Computed values

[MACE-MPA-0 (machine-learned potential)] La2YO3 (P-3m1): average volume per atom = 15.9 Å3/atom